With r²SCAN, we obtain for C$_2$Si$_3$ (space group Imma) a first-shell Si bond distance (max.) of 1.908 Å. With MACE-MPA-0 (machine-learned potential), we obtain for Hf$_2$Zr$_2$Al$_3$ (space group P6/mmm) an isotropic shear modulus μ (Hill approximation) of 51.42 GPa, a Hill-averaged Young's modulus of 133.5 GPa, a c$_{11}$ of 196.6 GPa, a c$_{12}$ of 69.45 GPa, a c$_{13}$ of 71.08 GPa and a c$_{33}$ of 175.9 GPa.